Calculated properties

amorphous-phase Ga2O3 (defect-free, quenched sample 3) was studied in r²SCAN ΔSCF (remark: such values missed their lab check; a learned potential made the glass), where its change in the average O 1s − Ga 2p binding energy difference relative to crystalline β-Ga2O3 equals -0.08 eV.

Within r²SCAN+rVV10, CHF3 adsorbed on the hydroxylated (0001) surface of α-Al2O3, with 15.3 bridging OH groups per nm² (coverage 0.73 per nm², intact) is found to have a nearest nonbonded approach of adsorbate H to surface O of 2.23 angstrom, a largest Δr(C–F) upon adsorption of 0.015 angstrom and a largest Δr(C–H) upon adsorption of -0.003 angstrom.

Within r²SCAN ΔSCF on r²SCAN+rVV10 geometries, a C atom (in C2H8NSi; bonded to 3 H and C) of the adsorbed product of the step O-SiH2(NEt2)* → O-SiH2(NHEt)* + CH2=CH2 (earlier: SiH2(NEt2)2 binds at O-H and loses NEt2 as HNEt2) on OH-terminated α-cristobalite SiO2(101) bearing 4.9 single Si–OH groups per square nanometer (coverage 0.61 per nm²) (remark: its lab check passed, but had no case like this; the product may have lower forms) is found to have a C 1s BE (vs. E_vac of the adsorbate-free surface, one-point calibration to experiment) of 290.48 eV.

Within r²SCAN+rVV10, the band of the bend of OH bonded to Hf (one mode per cell) at the reacting site before the step O-H* + SiMe3(NMe2) → O-SiMe3* + HNMe2 on hydroxylated monoclinic HfO2(-111), with 2.3 terminal OH and 2.3 bridging OH per nm² (1.3 nm² cell) (remark: such values missed their lab check in r2SCAN+rVV10) is found to have an ω_harm of 690 cm-1.